Simulation summary

[optB86b-vdW] Rb4In2O3 (space group C2/m): density = 4.46 g/cm³, energy above competing phases = -6 meV/atom
[r2SCAN] La2PaPO4 (space group R-3m): density = 7.23 g/cm³, cohesive energy = 7.01 eV/atom
[r2SCAN+rVV10] CsTlF2 (space group Pmmn): density = 6.74 g/cm³, cohesive energy = 3.59 eV/atom
[r2SCAN] Pt2Al3 (space group P-3m1): density = 9.82 g/cm³, energy above competing phases = -59 meV/atom, cohesive energy = 5.51 eV/atom, states at Fermi level = 0.17 per eV per atom; vs measured: Pt2Al3 (phase not stated): density = 9.862 g/cm³ (phase stable below 1794 K, X-ray)
[r2SCAN+rVV10] LiTh2Te3 (space group P-3m1): density = 7.81 g/cm³, energy above competing phases = 40 meV/atom, cohesive energy = 4.91 eV/atom, states at Fermi level = 0.41 per eV per atom
[r2SCAN] BaSc4Au3Sb (space group P4/nmm): density = 7.83 g/cm³, cohesive energy = 4.34 eV/atom, states at Fermi level = 0.54 per eV per atom
[r2SCAN] scheelite-type RbTcO4 (space group I41/a): density = 3.66 g/cm³, energy above competing phases = -154 meV/atom, cohesive energy = 4.91 eV/atom
[r2SCAN] CoFe2Se4 (space group C2/m): density = 5.80 g/cm³, cohesive energy = 3.75 eV/atom, states at Fermi level = 0.37 per eV per atom
[r2SCAN+rVV10] BiCdO2Cl (space group Cmcm): density = 7.30 g/cm³, energy above competing phases = 62 meV/atom, cohesive energy = 3.55 eV/atom
[r2SCAN+rVV10] spinel CdIn2Se4 (space group Fd-3m): density = 5.92 g/cm³, energy above competing phases = -21 meV/atom, cohesive energy = 3.20 eV/atom; vs measured: CdIn2Se4 (P-42m): density = 5.54 g/cm³ (direct experimental density, not x-ray)
[r2SCAN] CsAgCu2S2 (space group C2/m): density = 4.17 g/cm³, energy above competing phases = -3 meV/atom, cohesive energy = 3.47 eV/atom
[r2SCAN] O3-NaScO2 (space group R-3m): density = 3.56 g/cm³, energy above competing phases = -195 meV/atom, cohesive energy = 5.81 eV/atom
[r2SCAN+rVV10] NaLiPtSb (space group F-43m): density = 8.30 g/cm³, states at Fermi level = 0.352 per eV per atom
[PBEsol] CsNaRu3As3 (space group P4mm): density = 6.37 g/cm³, states at Fermi level = 0.35 per eV per atom
[r2SCAN] RbInO2 (space group R-3m): density = 6.22 g/cm³, energy above competing phases = -53 meV/atom, cohesive energy = 3.94 eV/atom
[r2SCAN] Rb2SnGeO3 (space group P2_13): density = 4.46 g/cm³, cohesive energy = 4.02 eV/atom
[rev-vdW-DF2] ZnSnF6 (space group R-3): density = 4.63 g/cm³, energy above competing phases = -71 meV/atom
[r2SCAN+rVV10] Na4MgHgF8 (space group P2/m): density = 4.41 g/cm³, energy above competing phases = 34 meV/atom, cohesive energy = 3.88 eV/atom
[r2SCAN+rVV10] Ba2ZnBiN (space group P2_1/m): density = 6.41 g/cm³, cohesive energy = 3.55 eV/atom
[r2SCAN] DyMgSi (space group Pnma): density = 5.57 g/cm³, energy above competing phases = 70 meV/atom, states at Fermi level = 0.52 per eV per atom
[r2SCAN] L12 Pt3Zn (space group Pm-3m): density = 18.29 g/cm³, energy above competing phases = -11 meV/atom, cohesive energy = 4.99 eV/atom, states at Fermi level = 0.91 per eV per atom
[r2SCAN+rVV10] Cs2Pt3S4 (space group Fmmm): density = 6.89 g/cm³, energy above competing phases = -18 meV/atom, cohesive energy = 4.46 eV/atom
[r2SCAN+rVV10] Sc3BeBi (space group Pm-3m): density = 5.28 g/cm³, energy above competing phases = 216 meV/atom, cohesive energy = 4.06 eV/atom, states at Fermi level = 0.43 per eV per atom
[r2SCAN] LaIr4B4 (space group P42/n): density = 13.39 g/cm³, cohesive energy = 6.99 eV/atom, states at Fermi level = 0.25 per eV per atom